Formula; Space group; Case; Method; Remark; Result
GeTe; R3m; polar rhombohedral structure, in compression along [10-10], other stresses relaxed; DFT-r2SCAN; past the first instability in r2SCAN; "true stress in compression at 10% strain 5.05 GPa; true stress in compression at 12% strain 5.31 GPa; true stress in compression at 14% strain 6.04 GPa; true stress in compression at 16% strain 6.95 GPa; true stress in compression at 18% strain 7.86 GPa; true stress in compression at 19% strain 8.23 GPa"
Ru; Fm-3m, cubic; under uniaxial compression along [100], all other stress components relaxed; DFT-r2SCAN; run without spin, though a magnetic state lies lower at the highest stress; "true stress in compression at 0.8% strain 2.73 GPa; true stress in compression at 2% strain 6.87 GPa; true stress in compression at 4% strain 14.6 GPa; true stress in compression at 6% strain 23.4 GPa; true stress in compression at 8% strain 32.4 GPa"
NbN; Fm-3m, cubic; under uniaxial compression along [100], all other stress components relaxed; DFT-PBEsol; in r2SCAN the structure is unstable, or nearly so, even before it's strained; "true stress in compression at 0.8% strain 5.82 GPa; true stress in compression at 2% strain 15.3 GPa; true stress in compression at 4% strain 33.4 GPa; true stress in compression at 6% strain 57.1 GPa; true stress in compression at 8% strain 84.2 GPa; true stress in compression at 10% strain 118.1 GPa"
PtAl2; Fm-3m, cubic; fluorite phase, compressive loading parallel to [100], uniaxial stress condition; DFT-PBEsol; -; "true stress in compression at 0.8% strain 0.79 GPa; true stress in compression at 2% strain 2.02 GPa; true stress in compression at 4% strain 4.33 GPa; true stress in compression at 6% strain 7.29 GPa; true stress in compression at 8% strain 10.7 GPa; true stress in compression at 10% strain 14.5 GPa"
CdTe; F-43m; in compression along [100], other stresses relaxed; DFT-PBEsol; -; "true stress in compression at 12% strain 1.94 GPa; true stress in compression at 14% strain 2.10 GPa; true stress in compression at 16% strain 2.20 GPa; true stress in compression at 18% strain 2.31 GPa; true stress in compression at 20% strain 2.38 GPa; true stress in compression at 22% strain 2.46 GPa"